DFT results

formula	space group	theory	result
Ba4Ag3Al	Pmm2, no. 25	DFT-r2SCAN	states at the Fermi level per eV per atom of its element (Ba 5d) 0.79; states at the Fermi level per eV per atom of its element (Ag 4d) 0.028; states at the Fermi level per eV per atom of its element (Al 3p) 0.85
Ti3NiAl2C	Fd-3m, no. 227	DFT-r2SCAN	states at the Fermi level per eV per atom of its element (Ti 3d) 1.36; states at the Fermi level per eV per atom of its element (Ni 3d) 0.39; states at the Fermi level per eV per atom of its element (Al 3p) 0.37; states at the Fermi level per eV per atom of its element (C 2p) 0.055